Simulation summary

| Crystal | Symmetry | Theory | Calculated largest energy gap near the Fermi level [eV] | Calculated ε(lowest unoccupied) − ε(highest occupied) [eV] |
|---|---|---|---|---|
| GaAl5N6 | R3, rhombohedral | HSE06@PBE | 4.915 | 4.915 |